Crystal & Symmetry & System & Functional & Remark & Result \\
\hline
amorphous InGaZnO4 of low density (5.53 g/cm³) & - & In atom (bonded to 5 O; to 6 O without the defect; 2.58 Å from the defect) at an O vacancy holding two H (charge +2; as one H on metal and a hydroxyl; the missing O was bonded to 2 In, 1 Ga and 1 Zn; nearest metals Ga at 1.7 Å, Zn at 2.0 Å, In at 2.6 Å, In at 2.9 Å and Ga at 3.1 Å) & DFT-r2SCAN & not checked against measurements; a learned potential made the glass; without the cell's charged background, about 0.2 eV higher per unit of positive charge; with the core hole its sign may differ & initial-state In 1s binding-energy shift (relative to its element's mean in the defect-free film) 0.44 eV; initial-state In 1s binding-energy shift (relative to the same atom without the defect) 0.26 eV \\
lone Mo ad-atom on Os(0001) & - & - & RPBE & the same calculation in r2SCAN+rVV10 missed its lab check on metal adatoms & adsorption energy from the free atom (negative if bound) -4.995 eV \\
Sc-substituted polar orthorhombic Hf0.5Zr0.5O2 with Sc on 6.25% of cation sites and 1.56% of the O sites vacant to compensate it & - & (111) film at -3% biaxial strain, one quasi-random Hf15Zr15Sc2O63 cell, single domain, axis 1 the long one and 3 along the polarization as counted from fluorite & DFT-PBEsol & not checked against measurements & elastic constant C11 416 GPa; elastic constant C22 398 GPa; elastic constant C33 385 GPa; elastic constant C23 142 GPa; elastic constant C13 150 GPa; elastic constant C12 189 GPa \\
amorphous SiO2 with 4.1 OH per nm² & - & reaction O-H* + benzaldehyde → O-(benzaldehyde·H)*, 1.45 nm² cell & ωB97M-V//r²SCAN+rVV10 & r2SCAN+rVV10 missed its lab check on barriers; one patch of a glass that a learned potential made; the slab has a lower form & activation barrier (from the adsorbed state) 1.54 eV; transition-state energy (relative to the separated reactants) 0.23 eV \\
amorphous Ga-Zn mixed oxide with a molar Ga-to-Zn ratio of 5:1 & - & O atom (bonded to 3 Ga; 2.17 Å from the defect) at an O vacancy holding one H (charge -1; as H on metal; the missing O was bonded to 3 Ga; nearest metals Ga at 1.5 Å, Ga at 1.7 Å, Ga at 2.1 Å, Ga at 3.2 Å and Ga at 3.4 Å) & LAK on r²SCAN geometries & such values missed their lab check; a learned potential made the glass; metals trap two of the electrons, and in HSE06 such forms are almost never as stable as charge +1 & quadrupole coupling C_Q of ¹⁷O 3.37 MHz \\
W native oxide, modeled as a-WO3 with 4.1 OH/nm² & - & reaction O-H* + Ru(EtCp)2 → O-Ru(EtCp)* + EtCpH (Ru(EtCp)2 = bis(ethylcyclopentadienyl)ruthenium) at a full inhibitor layer of butylphosphonic acid (bound by BuPO3H2 + OH* → PC4H10O3* + H2O; 1.4 per nm²), 1.46 nm² cell, gas at 10 Pa & transition-state theory on optB88-vdW//r²SCAN+rVV10 & not checked against measurements; an upper limit; from a constrained structure, not a true saddle; its electronic state is in doubt; one patch of a glass that a learned potential made; with estimated vibrations & Arrhenius activation energy of the reaction from the adsorbed state (250 °C) 1.19 eV; log10 of the rate constant of the reaction from the adsorbed state in s⁻¹ (250 °C) 1.7 \\
B-substituted wurtzite GaN (16.7% cation-site substitution) & - & stress-free, one quasi-random Ga40B8N48 cell & DFT-HSE06 & not checked against measurements & static permittivity perpendicular to c (at fixed strain) 9.60; static permittivity along c (at fixed strain) 11.25 \\
Co2(CO)8 adsorbed on the hydroxylated (0001) surface of α-Al2O3, with 15.3 bridging OH groups per nm² & - & coverage 0.73 per nm², intact & r²SCAN+rVV10 & - & shortest hydrogen bond (O-H···O, from the surface's H to the acceptor) 2.09 Å \\
gas-phase ion-pair formation e⁻ + InH2(NMe2) → InH2⁺ + NMe2⁻ + e⁻ & - & - & r²SCAN-D4//ωB97X-D3(BJ) & not checked against measurements & thermochemical threshold energy at 0 K 8.86 eV \\
reaction RhO(cod)* → RhO* + cod* on Rh(211) & - & cod: 1,5-cyclooctadiene & optB88-vdW//rev-vdW-DF2 & this method puts whole depositions too far uphill & reaction energy (each species adsorbed separately) -0.34 eV \\
gaseous MoCpMe & - & name: (cyclopentadienyl)(methyl)molybdenum & ωB97M-V//ωB97X-D3(BJ) & - & ground-state spin multiplicity 3 \\
H_O at the 180° domain wall on (010) in polar orthorhombic HfO2 (space group Pca2_1) & - & with the tetragonal pattern reversed and the polar layers in register, which is locally Pbca, charge +1, defect at (0.25, 0.25, 0.25) of the non-polar parent's cell, 4-fold O site, one defect per 53 Å² of wall, wall moving with oxygen crossing the cation plane & r²SCAN on r²SCAN+rVV10 geometries & not checked against measurements & barrier for the same area of wall without the defect 0.856 eV \\
zinc-blende ZnS & F-43m & Sn on Zn's site, net spin 0 μB at charge +2 and 1 μB at charge +1 & DFT-r2SCAN & such values missed their lab check & relaxation energy (charge +2, from the geometry of charge +1) 0.64 eV; Huang Rhys factor (charge +2, from the geometry of charge +1) 19; effective phonon energy (charge +2, along the +2/+1 configuration coordinate) 33 meV; relaxation energy (charge +1, from the geometry of charge +2) 0.70 eV; Huang Rhys factor (charge +1, from the geometry of charge +2) 22; effective phonon energy (charge +1, along the +2/+1 configuration coordinate) 31 meV \\
a regular Al-O bond near the interface of amorphous Al2O3 on bixbyite In2O3(001) & - & 2.8 Å into the amorphous Al2O3 from interface 1, total charge 0, reaction: Al-O + H2 → Al-H + H-O & DFT-r2SCAN & one path at one site in one model; the bonds that change differ from those named; only H's modes are counted; not checked against measurements & zero-point correction to the forward barrier (with hydrogen) -0.078 eV; zero-point correction to the forward barrier (with deuterium) -0.055 eV; zero-point correction to the reverse barrier (with hydrogen) -0.151 eV; zero-point correction to the reverse barrier (with deuterium) -0.106 eV; zero-point correction to the reaction energy (with hydrogen) 0.073 eV; zero-point correction to the reaction energy (with deuterium) 0.052 eV \\
gaseous GeF4(NMe3) & - & name: tetrafluoro(trimethylamine)germanium & ωB97X-D3(BJ) & - & Hirshfeld charge on the Ge atom 0.62 e; least positive Hirshfeld charge on one F atom -0.26 e; most positive Hirshfeld charge on one F atom -0.23 e; Hirshfeld charge on the trimethylamine ligand 0.32 e \\
polar Pca2₁ phase of HfO2 with 12.5 cat.% Ti & - & stress-free, one quasi-random Hf28Ti4O64 cell, uniform polarization reversal through the tetragonal structure & DFT (LDA) & the same calculation in r2SCAN+rVV10 missed its lab check; the tetragonal structure is distorted; real films switch at far lower fields & intrinsic coercive field from the path's steepest slope (forward) 15.6 MV/cm; intrinsic coercive field from the path's steepest slope (backward) 18.6 MV/cm \\
amorphous In-Zn mixed oxide with a molar In-to-Zn ratio of 1:3 & - & O atom (bonded to 1 In and 3 Zn at 1.96 to 2.08 Å), defect-free, quenched sample 1 & HSE06 on r²SCAN geometries & such values missed their lab check; a learned potential made the glass & quadrupole coupling C_Q of ¹⁷O 2.86 MHz \\
amorphous SiC:H with a hydrogen content of 42 at.% (simulation cell Si40C44H60) & - & reaction Si-C + H2O → Si-OH + H-C of one molecule with one Si-C bond, at one 1.92 Å bond picked for a low transition state, with the attacked Si bonded to 1 H and 3 C, and the leaving C to 4 Si at angles of 82°, 110° and 130° to the bond & r²SCAN+rVV10 & this method missed its lab check on reaction energies; the glass is a bond-switching model & reaction energy (from the free gas and the empty glass, negative if favourable) -1.12 eV \\
HfCl4 adsorbed on bare WC(0001), ending in W & - & coverage 1.14 per nm², intact & r²SCAN+rVV10 & this method missed its lab check; partly dissociated, with a bond stretched by over 18%; at best metastable, as a reacted form is lower in r2SCAN+rVV10 & adsorption energy (negative if bound) -2.61 eV \\
InF3(01-12) & - & reaction In* + 3 F* + 2 HI(g) → In vacancy + InFI2(g) + 2 HF(g) at a top In atom (originally bonded to 6 F), 1.17 nm² cell & HSE06-D3(BJ)//r²SCAN+rVV10 & r2SCAN+rVV10 missed its lab check on which materials etch & overall reaction energy per atom removed 2.63 eV \\
gas-phase reaction e + NbOF3 → NbOF2 + F⁺ + 2e & - & - & PBE0-D3(BJ)//ωB97X-D3(BJ) & not checked against measurements & thermochemical threshold energy at 0 K 23.54 eV \\
La2NiGa10 & I4/mmm & r2SCAN structure & LAK + Boltzmann transport with a constant relaxation time & the same calculation in r2SCAN missed its lab check on Hall coefficients for a constant mean free path; a component's sign depends on the scattering that is assumed; so anisotropic that a polycrystal's value can lie far from the mean & ordinary weak-field Hall coefficient at 295 K (negative if electron-like) (field along a) 19.2 ×10⁻¹⁰ m³/C; ordinary weak-field Hall coefficient at 295 K (negative if electron-like) (field along c) 6.09 ×10⁻¹⁰ m³/C; ordinary weak-field Hall coefficient at 295 K (negative if electron-like) (averaged over directions) 14.8 ×10⁻¹⁰ m³/C \\
cubic SrTiO3 & - & arsenic-on-oxygen substitution & r²SCAN with HSE06 band edges & a further charge may be stable; this method missed its lab check & highest stable charge 5 e; lowest stable charge -1 e \\
gas-phase reaction Y(iBu)3 → YH(iBu)2 + Me2C=CH2 & - & - & ωB97M-V//PBE0-D3(BJ) & not checked against measurements & reaction enthalpy at 298 K 96.7 kJ/mol; Gibbs energy of reaction at 298 K and 1 bar 44 kJ/mol; Gibbs energy of reaction at 500 K and 1 bar 6 kJ/mol; Gibbs energy of reaction at 700 K and 1 bar -34 kJ/mol \\
vdW heterostructure of one WSe2 layer atop two MoSe2 layers stacked AbA CaC AbA & - & sites lettered from the bottom, anions in capitals, strained to a common lattice & optB86b-vdW & not checked against measurements & lattice constant 3.293 Å; interlayer binding energy (per interface) 24.88 meV/Å²; electrostatic potential step (vacuum above minus below) 41.7 mV; out-of-plane 2D polarization (positive upward) 0.369 pC/m \\
aluminum interstitial in amorphous CaMgSi2O6 & - & charge 0, mean over cells' lowest sites & DFT-r2SCAN & this method missed its lab check; a learned potential made the glass; charge or spin leaves the guest in some cells & distance from Al to its nearest atom 1.71 Å \\
gas-phase DEA channel GeH(CH=CH2) + e⁻ → GeH⁻ + C2H3 & - & - & r²SCAN-D4//ωB97X-D3(BJ) & not checked against measurements & thermochemical threshold energy at 0 K 1.63 eV \\
gas-phase reaction e + OsOF2 → OsOF + F⁺ + 2e & - & - & CCSD(T)//ωB97X-D3(BJ) & not checked against measurements; some of this molecule's thresholds have a large triples correction & thermochemical threshold energy at 0 K 22.07 eV \\
amorphous In-Zn mixed oxide with a molar In-to-Zn ratio of 1:1 & - & In atom (bonded to 6 O; 3.81 Å from the defect) at interstitial H (charge -1; as a hydroxyl; nearest metals In at 2.6 Å, In at 2.6 Å, Zn at 2.7 Å, In at 2.7 Å and In at 2.9 Å) & DFT-r2SCAN & such values missed their lab check, which had only other elements; a learned potential made the glass; it may ionize in a larger cell; metals trap two of the electrons, and in HSE06 such forms are almost never as stable as charge +1 & quadrupole coupling C_Q of ¹¹⁵In 130 MHz; field-gradient asymmetry η 0.37 \\
CaCu5-type LaCu5 & P6/mmm & r2SCAN structure & r²SCAN + SOC & - & mean Fermi velocity 5.29 ×10⁵ m/s \\
OsO4 + HCl → OsO3(OH)Cl (addition, gas phase) & - & - & ωB97X-D3(BJ) & - & Hirshfeld charge on the Os in the product 0.91 e \\
lithium interstitial in amorphous hydrogenated silicon, 10 at.% hydrogen & - & charge +1, Fermi level at mid-gap, mean over cells' lowest sites & HSE06 on r²SCAN geometries & not checked against measurements; a learned potential made the glass; the glass settled further in some cells & solution energy (against a free Li atom) -2.36 eV \\